Computed values

With r2SCAN+rVV10, we obtain for CsKTiS3 (C2/c) a conduction-band effective mass of 5.20 m₀.